Computed values

DFT (PBE) predicts that a neutral Ta-on-Si antisite (Ta_Si) in ditantalum silicide in I4/mcm (24-atom cell) has a mean outward relaxation of the nearest neighbours around the defect of 0.053 Å and a max. displacement of host atoms of 0.063 Å.

PBE+D3(BJ) predicts that an atomically thin sheet of GaInSSe in R3m (1 layer) has a formation enthalpy of -0.48 eV per atom.

MS2 predicts that the (110) Mo₂W₅ surface in C2/m (4.3 Å film) has a work function of 4.58 eV.

DFT (PBE) predicts that a neutral vacancy on the O sublattice (V_O) (next to 1 Ge, 1 O, 1 Si and 1 Sn) in SnGe₂SiO₈ in Cmm2 (24-atom cell) has a mean outward relaxation of the nearest neighbours around the defect of -0.213 Å and a max. displacement of host atoms of 0.767 Å.